DFT results

RbNaN4 (I4_1/amd) | r2SCAN meta-GGA | partial DOS of N 2p states at EF per eV and N atom: 0.47
Y3Pt2Au (P4/mmm) | r2SCAN meta-GGA | partial DOS of Y 4d states at EF per eV and Y atom: 0.59 | partial DOS of Pt 5d states at EF per eV and Pt atom: 0.22 | partial DOS of Au 5d states at EF per eV and Au atom: 0.090
Mn2NiPt9 (P4/mmm) | r2SCAN meta-GGA | partial DOS of Mn 3d states at EF per eV and Mn atom: 0.23 | partial DOS of Ni 3d states at EF per eV and Ni atom: 1.73 | partial DOS of Pt 5d states at EF per eV and Pt atom: 0.83
tetragonal LaC2 | r2SCAN meta-GGA | partial DOS of La 5d states at EF per eV and La atom: 0.53 | partial DOS of La 4f states at EF per eV and La atom: 0.11 | partial DOS of C 2p states at EF per eV and C atom: 0.16
Ti2MoFe (Pmma) | r2SCAN meta-GGA | partial DOS of Ti 3d states at EF per eV and Ti atom: 0.71 | partial DOS of Mo 4d states at EF per eV and Mo atom: 1.11 | partial DOS of Fe 3d states at EF per eV and Fe atom: 0.81
Y3Zn2 (P4/mmm) | r2SCAN meta-GGA | partial DOS of Y 4d states at EF per eV and Y atom: 1.30 | partial DOS of Zn 3d states at EF per eV and Zn atom: 0.022
MnPdPtIn (I-4m2) | r2SCAN meta-GGA | partial DOS of Mn 3d states at EF per eV and Mn atom: 0.20 | partial DOS of Pd 4d states at EF per eV and Pd atom: 0.26 | partial DOS of Pt 5d states at EF per eV and Pt atom: 0.29 | partial DOS of In 5s states at EF per eV and In atom: 0.058 | partial DOS of In 5p states at EF per eV and In atom: 0.41
Sc4Rh2Cu (R-3m) | r2SCAN meta-GGA | partial DOS of Sc 3d states at EF per eV and Sc atom: 0.66 | partial DOS of Rh 4d states at EF per eV and Rh atom: 0.14 | partial DOS of Cu 3d states at EF per eV and Cu atom: 0.094